DFT results

an NbOI2-type monolayer of TiOBr2, relaxed from a polar start | r²SCAN+rVV10 | unit-cell length along the metal–oxygen chain direction: 3.754 angstrom | lattice constant along the halogen-bridged axis: 7.272 angstrom | metal–metal dimerization (long minus short M–M distance across the halogen bridges): 0.001 angstrom